BaPbHfZrO6 (space group Cm) by SevenNet-l3i5 (machine-learned potential) (remark: doubtful: the cell and its end members may not have kept one structure) → mixing enthalpy with respect to Imm2 BaPbHf2O6 and Imm2 BaPbZr2O6 -0.382 meV/atom